Calculated properties

| Crystal | Symmetry | Method | Average Pt-site bond length (6 nearest neighbors) [Å] |
|---|---|---|---|
| HfPtSe2Te2 | C2/m | rev-vdW-DF2 | 2.686 |
| PtV2SnS8 | P2/m | rVV10 | 2.443 |
| Na2PtO3 | C2/m | GGA-PBEsol | 2.056 |
| Ca2RuPtO6 | C2/m | r²SCAN | 2.039 |